First-principles data

Q: What does r2SCAN give for Ti₂InN MAX phase?
A: The Im ε_inter at ħω = 3 eV is 12 and the Im ε_inter at ħω = 5 eV is 11.

Task: estimate the r2SCAN result for BaAgGe2 (space group Cmcm).
Answer: Im ε_inter at ħω = 3 eV 10 and Im ε_inter at ħω = 5 eV 6.4

Task: estimate the r2SCAN result for Mo3PdN (space group Pm-3m).
Answer: Im ε_inter at ħω = 0.5 eV 74, Im ε_inter at ħω = 0.75 eV 66, Im ε_inter at ħω = 1 eV 47, Im ε_inter at ħω = 1.25 eV 39, Im ε_inter at ħω = 1.5 eV 26 and Im ε_inter at ħω = 2 eV 23

Task: estimate the r2SCAN result for Ag₃Au₄Ga₂ (space group C2/m).
Answer: Im ε_inter at ħω = 3 eV 6.7 and Im ε_inter at ħω = 5 eV 4.2

Q: What does r2SCAN give for HoRhGe (space group Pnma)?
A: The Im ε_inter at ħω = 3 eV is 12 and the Im ε_inter at ħω = 5 eV is 8.2.

Task: estimate the r2SCAN result for Ca3Ag2Au2 (space group Cmmm).
Answer: Im ε_inter at ħω = 3 eV 4.1 and Im ε_inter at ħω = 5 eV 4.6

Task: estimate the r2SCAN result for Ni₅Zn₂Ga (space group I4/mmm).
Answer: Im ε_inter at ħω = 3 eV 8.2 and Im ε_inter at ħω = 5 eV 9.4

Task: estimate the r2SCAN result for Mg₆AgIn₂ (space group C2/m).
Answer: Im ε_inter at ħω = 0.5 eV 107, Im ε_inter at ħω = 0.75 eV 80, Im ε_inter at ħω = 1 eV 52, Im ε_inter at ħω = 1.25 eV 39, Im ε_inter at ħω = 1.5 eV 31 and Im ε_inter at ħω = 2 eV 17

Q: What does r2SCAN give for ScCu₂Zn₉ (space group I4₁/amd)?
A: The Im ε_inter at ħω = 3 eV is 23 and the Im ε_inter at ħω = 5 eV is 4.5.

Q: What does r2SCAN give for HfCuSn₂ (space group P4/nmm)?
A: The Im ε_inter at ħω = 3 eV is 21 and the Im ε_inter at ħω = 5 eV is 10.

Task: estimate the r2SCAN result for Y2Sc2Si2O (space group I4/mmm).
Answer: Im ε_inter at ħω = 3 eV 9.0 and Im ε_inter at ħω = 5 eV 7.0

Task: estimate the r2SCAN+rVV10 result for La2SnBi4 (space group I4/mmm).
Answer: Im ε_inter at ħω = 3 eV 14 and Im ε_inter at ħω = 5 eV 6.1